r2SCAN+U predicts that NiPtO₂ (#166) has a V_zz at the Ni nucleus of 1.17 ×10²¹ V/m², an EFG asymmetry (Ni) of 0.00, a Ni quadrupolar coupling magnitude of 4.57 MHz, a highest-frequency Ni NQR line of 2.29 MHz, a V_zz at the O nucleus of 5.19 ×10²¹ V/m² and an EFG asymmetry (O) of 0.00.